Task: estimate the py-sc-fermi, on r2SCAN's energies with HSE06's band edges result for Zn4B6O13 (space group I-43m) (remark: or less, for the dopant alone).
Answer: base-10 logarithm of the conduction-band electron concentration (cm⁻³) at T = 300 K 0.00

Q: What does py-sc-fermi, on r2SCAN's energies with HSE06's band edges give for calcium stannate (space group Cmcm)?
A: The base-10 logarithm of the conduction-band electron concentration (cm⁻³) at T = 300 K is 15.8, the depth of the electron chemical potential below the bottom of the conduction band at 300 K is 0.17 eV and the log₁₀ ND (dissolved donors, cm⁻³) is 16.5.

Task: estimate the py-sc-fermi, on r2SCAN's energies with HSE06's band edges result for HgMg3O4 (space group Pmn21).
Answer: base-10 logarithm of the conduction-band electron concentration (cm⁻³) at T = 300 K 17.6, depth of the electron chemical potential below the bottom of the conduction band at 300 K 0.06 eV and log₁₀ ND (dissolved donors, cm⁻³) 18.0

Q: What does py-sc-fermi, on r2SCAN's energies with HSE06's band edges give for ferroelectric LiNbO3 (space group R3c)?
A: The base-10 logarithm of the conduction-band electron concentration (cm⁻³) at T = 300 K is 12.6, the depth of the electron chemical potential below the bottom of the conduction band at 300 K is 0.49 eV and the log₁₀ ND (dissolved donors, cm⁻³) is 20.4.

Task: estimate the py-sc-fermi, on HSE06's dopant levels and band edges result for brownmillerite-type In2Sr2O5 (put: donor, on: anion, density: saturated, kelvin: 300, level: hse06) (remark: for the dopant alone).
Answer: base-10 logarithm of the conduction-band electron concentration (cm⁻³) at T = 300 K 9.9 and depth of the electron chemical potential below the bottom of the conduction band at 300 K 0.52 eV

Q: What does py-sc-fermi, on r2SCAN's energies with HSE06's band edges give for Sn4TiO10 (space group P-1)?
A: The base-10 logarithm of the conduction-band electron concentration (cm⁻³) at T = 300 K is 12.9 and the depth of the electron chemical potential below the bottom of the conduction band at 300 K is 0.42 eV.